Simulation summary

## (11-20) rhombohedral CdInAsS surface (R3m, no. 160), slab thickness = 6.3 Å
HSE results
conduction band minimum below the vacuum level: 3.9 eV

## ZrSiC2 (P3m1), neutral C vacancy (4-fold site), 36-atom cell
r²SCAN+D3(BJ) results
remark: doubtful
total magnetic moment per cell: 0.000 μB

## Hf4C2SiGe (P-6m2)
GGA-PBEsol results
lowest zone-centre optic mode frequency (negative when imaginary): 62.20 1/cm

## (001) monoclinic Sr5Ca2 surface (C2/c, no. 15), slab thickness = 10.6 Å
r²SCAN results
surface energy γ: 0.5 J/m2

## tetragonal La2Ir4CuGa3 (P-4m2, no. 115), neutral v_{Ir} (site 2 of 3), relative to the pure elements, supercell of 30 atoms
HSE results
remark: doubtful: it includes the strain energy of another functional's geometry
ΔEf: 1.6 eV

## HfPd3, (0001)-oriented slab, ca. 12 Å thick, outermost palladium exchanged for nickel
GGA-PBEsol results
remark: doubtful: the average over energy may be far from the value at the Fermi level itself, and can even change the other way
near-Fermi-level density of states (DOS, window half-width ≈ 0.2 eV): 0.561 states/eV per atom

## monoclinic K5H3F2 (C2/m, no. 12)
SevenNet-0+D3(BJ) (machine-learned potential) results
volume: 21 Å³ per atom

## monoclinic Hf4Ti2SiGe3 (Cm, no. 8)
rev-vdW-DF2 results
remark: doubtful: it includes the strain energy of another functional's geometry
energy relative to the composition-weighted average of Hf2TiSi2 and Hf2TiGe2 in their C2/m forms: -11.75 meV per atom

## Nb3CN2 (P21)
r²SCAN results
volume: 11 Å³ per atom

## orthorhombic CoCuAgAl2 (Cmcm, no. 63)
LDA results
remark: doubtful: it includes the strain energy of another functional's geometry
energy relative to the composition-weighted average of CoCu2Al2 and CoAg2Al2 in their I4/mmm forms: 27.77 meV per atom

## (100) monoclinic Ta3V2C5 surface (C2/m, no. 12), slab thickness = 17.7 Å
r²SCAN results
surface energy γ: 3.3 J/m2

## Ta2W4Mo (Cm), neutral W vacancy (site 1 of 4), 28-atom cell, from the pure elements
MACE-MPA-0 (machine-learned potential) results
ΔEf: 3.8 eV